Calculated properties

We ran LDA on the (11-20) surface plane of rhombohedral In3 La4 [R-3] (slab thickness = 14.6 Å) (remark: doubtful: it includes the strain energy of another functional's geometry) and found that its surface energy is 0.90 J/m². We ran LDA on a free-standing 2D crystal of S1 Se1 Ti1 (remark: doubtful) and found that its work function is 5.64 eV. We ran HSE on a sheet of NiV2F12 [P-1] (2 layers) and found that its largest spin moment on one atom is 1.794 μB. We ran BEEF-vdW on a (110)-oriented slab of Ag1 Fe1 Zr4 (approximately 9 Å thick, with Ti on the outermost Zr sites) and found that its density of states within about 0.2 eV of the Fermi level is 1.145 states/eV per atom. We ran r2SCAN+SOC on the (11-20) surface plane of rhombohedral As1 Ba2 Ga1 Pt6 [R-3m] (slab thickness = 13.4 Å) and found that its work function is 4.24 eV. When Sb substituting for Bi in Zr6FeBi2 [P31m] (1 in 6) is calculated with HSE (remark: doubtful: a reported test of magnetic order or of stability may not show what is said of it), the substitution energy is -1.29 eV. We ran HSE on Ga substituting for Hg (site 3 of 3) in monoclinic Cd1 Hg3 S5 Zn1 [Cm] (1 out of 9) and found that its calculated widest gap near the Fermi level is 0.698 eV and its calculated gap between filled and empty levels is 0.000 eV. We ran GGA-PBEsol on monoclinic Mo1 N3 Zr2 [P21/m] and found that its density of states within about 0.4 eV of the Fermi level is 0.389 states/eV per atom, its shear modulus (Hill average) is 144.5 GPa, its Young's modulus (Hill average) is 371.3 GPa, its highest zone-centre vibration of the computed cell is 586.2 cm⁻¹, its Poisson's ratio (Hill average) is 0.285 and its longitudinal speed of sound in a polycrystal is 7.754 km/s.